First-principles data

gaseous AlHF2⁺, doublet, cation of: difluorohydridoaluminium
functional: ωB97X-D3(BJ)
harmonic vibrational frequency of mode 1 of 6 (ascending order): 206 1/cm
harmonic vibrational frequency of mode 2 of 6 (ascending order): 207 1/cm
harmonic vibrational frequency of mode 3 of 6 (ascending order): 241 1/cm
harmonic vibrational frequency of mode 4 of 6 (ascending order): 756 1/cm
harmonic vibrational frequency of mode 5 of 6 (ascending order): 855 1/cm
harmonic vibrational frequency of mode 6 of 6 (ascending order): 1134 1/cm

Si, F interstitial neighboring an O interstitial, charge +1, C1 but nearly Cs symmetry, local vibrational mode: the highest of 3, an asymmetric Si-O-Si stretch
functional: HSE06 at r2SCAN's lattice
harmonic wavenumber for a supercell of 64 lattice sites with single-k-point sampling: 1040 1/cm

α-cristobalite SiO₂(101) surface with 4.9 single silanol groups per nm², band of the Si-O stretch of O bonded to Hf and Si (mixed with the Hf-O stretch of O bonded to Hf and Si; one mode per cell) at the reacting site before the step Hf-O-H* + SiCl4 → Hf-O-SiCl3* + HCl (earlier: HfCl4 binds at O-H and loses Cl as HCl, then H2O replaces the grafted group's Cl with OH, releasing HCl (three times)), A_cell = 1.6 nm²
functional: r2SCAN+rVV10
remark: such values missed their lab check in r2SCAN+rVV10
harmonic frequency: 1051 1/cm
harmonic frequency ω of the deuterated analog (D for H): 1046 1/cm

β-Si3N4(0001) with 6.0 NH2 and 6.0 NH per nm², band of the Si-N stretch of NH2 bonded to Hf and Si (mixed with the motion of the slab's own bonds; one mode per cell) at the reacting site after the step N-H* + Hf(NMe2)4 → N-Hf(NMe2)3* + HNMe2, 1.5 nm² cell
functional: r2SCAN+rVV10
remark: such values missed their lab check in r2SCAN+rVV10; the product may have lower forms
harmonic frequency: 792 1/cm
harmonic frequency ω of the deuterated analog (D for H): 769 1/cm

wurtzite GaN (space group P63mc), Ca on Ga's site next to interstitial H, charge 0, Cs symmetry, local vibrational mode: the highest of 4, mainly a stretch of N-H
functional: r2SCAN meta-GGA
harmonic vibrational frequency: 3417 1/cm
harmonic frequency with the defect's H replaced by D: 2494 1/cm
harmonic vibrational frequency with one ¹⁴N atom 1.02 Å from the defect's H replaced by ¹⁵N: 3410 1/cm

hydroxylated α-Al2O3(0001), with 15.3 bridging OH per nm², band of the Al-O stretch of OH bonded to two Al (the lower in wavenumber of 2 such; 2 modes per cell) at the reacting site after the step O-H* + MoOCl4 → O-MoOCl3* + HCl, 1.4 nm² cell
functional: rev-vdW-DF2
remark: such values missed their lab check in r2SCAN+rVV10; the product may have lower forms; less sure, as it couples to atoms that were held
intensity-weighted harmonic frequency ΣI_iω_i/ΣI_i: 661 1/cm

ferroelectric orthorhombic HfO₂, substitutional C on the O site neighboring a H interstitial, charge -3, at a 4-fold site of O, C1 symmetry, local vibrational mode: the 2nd highest of 4
functional: RPBE at r2SCAN's lattice
harmonic vibrational frequency: 1242 1/cm

m-ZrO₂, substitutional C on the O site neighboring substitutional Si on the Zr site, charge +4, at a 3-fold site of O, C1 symmetry, local vibrational mode: the 3rd highest of 3
functional: HSE06 at r2SCAN's lattice
remark: its lab check passed, but had no case like this
harmonic vibrational frequency: 878 1/cm

gaseous ZnF2⁺, doublet, cation of: zinc difluoride
functional: ωB97X-D3(BJ)
harmonic vibrational frequency of mode 1 of 4 (ascending order): 79 1/cm
harmonic vibrational frequency of mode 2 of 4 (ascending order): 125 1/cm
harmonic vibrational frequency of mode 3 of 4 (ascending order): 327 1/cm
harmonic vibrational frequency of mode 4 of 4 (ascending order): 514 1/cm

ordered Hf₀.₅Zr₀.₅O₂ (space group Pc, #7), substitutional Al on the Zr site neighboring a H interstitial, polar orthorhombic phase, Hf and Zr in alternate (001) planes, charge -2, C1 symmetry, local vibrational mode: the 2nd highest of 3
functional: RPBE at r2SCAN's lattice
harmonic wavenumber for a supercell of 96 lattice sites with single-k-point sampling: 1150 1/cm

4H-SiC (space group P63mc), F on C's site next to P on Si's site, 4H polytype, charge 0, C1 symmetry, local vibrational mode: the only one, mostly of atoms other than the defect's F and P, in a phonon gap
functional: r2SCAN meta-GGA
remark: its lab check passed, but had no case like this
harmonic vibrational frequency: 710 1/cm
wavenumber ν̃ in the harmonic approximation (C-13 rather than C-12 at a site 1.89 Å away from the defect's P): 691 1/cm

zinc-blende Si₀.₅Ge₀.₅, F interstitial, an ordered alloy, charge -1, C3v symmetry, local vibrational mode: the highest of 3, mainly a stretch of Si-F, in a phonon gap
functional: PBEsol at r2SCAN's lattice
remark: its lab check passed, but had no case like this; the cell may be too small; may depend on the cell's size and k-points
harmonic vibrational frequency: 292 1/cm

gaseous RuO2I⁺, triplet, cation of: iododioxoruthenium
functional: ωB97X-D3(BJ)
remark: a ground state's spin is unsure
harmonic vibrational frequency of mode 1 of 6 (ascending order): 92 1/cm
harmonic vibrational frequency of mode 2 of 6 (ascending order): 139 1/cm
harmonic vibrational frequency of mode 3 of 6 (ascending order): 220 1/cm
harmonic vibrational frequency of mode 4 of 6 (ascending order): 318 1/cm
harmonic vibrational frequency of mode 5 of 6 (ascending order): 1038 1/cm
harmonic vibrational frequency of mode 6 of 6 (ascending order): 1103 1/cm

sinoite (Si₂N₂O), H interstitial neighboring a H interstitial, charge 0, Cs symmetry, local vibrational mode: the only one, mainly a stretch of H-H
functional: r2SCAN meta-GGA
harmonic vibrational frequency: 4486 1/cm
harmonic frequency with both H atoms of the defect replaced by D: 3173 1/cm

germanium (100)-(2×1) surface with one OH group and one hydrogen atom per dimer and the groups lined up on one side of the row, band of the torsion of OH bonded to Ge (the lower in wavenumber of 2 such; one mode per cell) at the reacting site after the step O-H* + Hf(NEtMe)4 → O-Hf(NEtMe)3* + HNEtMe, A_cell = 1.3 nm²
functional: rev-vdW-DF2
remark: the product may have lower forms
harmonic frequency: 347 1/cm

gaseous IrH3⁻, doublet, anion of: iridium trihydride
functional: ωB97X-D3(BJ)
harmonic vibrational frequency of mode 1 of 6 (ascending order): 419 1/cm
harmonic vibrational frequency of mode 2 of 6 (ascending order): 548 1/cm
harmonic vibrational frequency of mode 3 of 6 (ascending order): 751 1/cm
harmonic vibrational frequency of mode 4 of 6 (ascending order): 1598 1/cm
harmonic vibrational frequency of mode 5 of 6 (ascending order): 2134 1/cm
harmonic vibrational frequency of mode 6 of 6 (ascending order): 2207 1/cm

gaseous OsOCl⁺, triplet, cation of: chlorooxoosmium
functional: ωB97X-D3(BJ)
remark: a ground state's spin is unsure
harmonic vibrational frequency of mode 1 of 3 (ascending order): 139 1/cm
harmonic vibrational frequency of mode 2 of 3 (ascending order): 493 1/cm
harmonic vibrational frequency of mode 3 of 3 (ascending order): 1145 1/cm

ZnGaInO₄ (space group P2/m, #10), substitutional Si on the Ga site neighboring antisite Zn on the Ga sublattice, Ga and Zn ordered in rows, charge 0, C1 symmetry, local vibrational mode: the 2nd highest of 4
functional: HSE06 at r2SCAN's lattice
remark: its lab check passed, but had no case like this
harmonic vibrational frequency: 872 1/cm

diamond (C), substitutional B neighboring a H interstitial, charge 0, C1 but nearly Cs symmetry, local vibrational mode: the highest of 3, an asymmetric C-H-B stretch
functional: HSE06 at r2SCAN's lattice
harmonic vibrational frequency: 2775 1/cm